First-principles data

| crystal | functional | distance to the nearest Pt atom (at its lowest site) [Å] | height above the clean surface's outermost atom (at its lowest site) [Å] | Bader charge (at its lowest site) [e] | magnitude of its Hirshfeld spin moment (at its lowest site) [μB] |
|---|---|---|---|---|---|
| a single Ga adatom on Pt(100) | r2SCAN+rVV10 | 2.45 | 1.41 | 0.72 | 0.00 |